DFT results

NaSbO3 (P4/mbm, No. 127) by HSE06@PBE => computed direct gap E_g,dir 2.882 eV [experiment: NaSbO3 (ilmenite, R-3): band gap = 3.6 eV]
TaMoSTe3 (P3m1) by rev-vdW-DF2 => a 3.510 Å, unit-cell edge length c 13.63 Å, D_calc 7.900 g/cm³, average nearest-neighbor distance ⟨d_NN⟩ 2.659 Å, shortest S nearest-neighbour distance 2.481 Å, longest center-to-vertex distance in the S coordination polyhedron 2.481 Å